Calculated properties

Compound & System & Method & Remark & Ferroelectric switching barrier [meV per formula unit] \\
\hline
Ge-doped wurtzite GaN with Ge on 18.8% of cation sites and charge-compensating vacancies on 6.25% of cation sites & stress-free, one Ga$_{36}$Ge$_{9}$N$_{48}$ SQS, homogeneous ferroelectric reversal along the path through the layered-hexagonal nonpolar reference & HSE06 on r²SCAN+rVV10 geometries & not checked against measurements & 399.9 \\